When K2Pd3Se4 (Fddd) is calculated with r2SCAN+rVV10, the volume is 25 Å³/atom.
When Rb3SbO3Se (R3c) is calculated with r2SCAN+rVV10, the volume is 26 Å³/atom.
We ran r2SCAN+rVV10 on GdO4I (Pca21) and found that its volume is 14 Å³/atom.
We ran r2SCAN+rVV10 on Cd3CeAs3 (Cmcm) and found that its volume is 26 Å³/atom.
When Al2Rh4MnMg (P4/mmm) is calculated with r2SCAN meta-GGA, the volume is 14 Å³/atom.
When Cu2GeSe2S (Imm2) is calculated with r2SCAN meta-GGA, the volume is 20 Å³/atom.
When AlNbFe2 (P4/mmm) is calculated with r2SCAN meta-GGA, the volume is 14 Å³/atom.
We ran r2SCAN meta-GGA on Ga2Mg3La (C2/m) and found that its volume is 23 Å³/atom.